First-principles data

When the band of the antisymmetric Si-Cl stretch of Cl bonded to Si (one mode per cell) at the reacting site after the step O-H* + SiHCl3 → O-SiHCl2* + HCl on a-SiO2 surface at a coverage of 4.1 OH/nm² (cell area 1.5 nm²) is calculated with r²SCAN+rVV10 (remark: not checked against measurements; one small patch, and a learned potential made the glass; the product may have lower forms), the infrared intensity (per cell, field normal to the surface) is 33 km/mol.
We ran rev-vdW-DF2 on the band of the bend of CH bonded to C and Si (the 2nd highest in wavenumber of 3 such; one mode per cell) at the reacting site after the step C2H2(g) → C2H2* (at the two atoms of one dimer (bare Si and bare Si)) on otherwise H-passivated Si(001)-(2×1) surface (cell area 2.4 nm²) (remark: not checked against measurements; the product may have lower forms) and found that its infrared intensity (per cell, field normal to the surface) is 0.0 km/mol.